formula	space group	case	theory	vacuum work function [eV]
scandium tantalum germanide (Sc$_2$Ta$_3$Ge$_4$)	Pnma	(121) slab	r2SCAN	4.4
Ti4Hg2N	Fd-3m	(110) surface	PBEsol	3.8
intermetallic Sm$_2$Ir$_2$Ga	Immm	(103) slab	r2SCAN	3.2
NiPtO2	R-3m	(11-20) surface	r2SCAN	4.7
manganese cobalt germanide (Mn$_3$Co$_4$Ge)	I4/mmm	(100) slab	r2SCAN	4.5
lithium hexaboride	Pm$\bar{3}$m	(100) slab	r2SCAN	3.9
AsOZr$_3$	Cmcm	(132) slab	r2SCAN	3.3
Ta2V3Mn	R-3m	(11-23) surface, no spin	r2SCAN	4.0